migration of Cu interstitials along the (11-22) twin boundary in TaN with the WC structure by DFT (PBEsol) (remark: not checked against measurements) → defect segregation energy with respect to bulk TaN (negative = bound) -7.51 eV